Calculated properties

Compound  Symmetry  Functional  Re ε_r at 633 nm wavelength  Optical dielectric constant (imaginary part, 633 nm)
K2CrI4  I4/mmm, tetragonal  r²SCAN+U+rVV10  3.3  0.34
YRhIn4Ga  P4/mmm, tetragonal  DFT-r2SCAN  -4.2  25
Zr4Bi2Sb  I-42d, tetragonal  DFT-r2SCAN  2.4  14
Hf2CS  R3m, rhombohedral  DFT-r2SCAN  2.3  14
Sr2CaGaO  P4/mmm, tetragonal  r²SCAN+rVV10  4.5  9.8
VFePt2  P4/mmm, tetragonal  DFT-r2SCAN  -0.36  36
Y4Se3S  Pm-3m  DFT-r2SCAN  -6.0  1.9
LaOsSi  P4/nmm, tetragonal  DFT-r2SCAN  10  13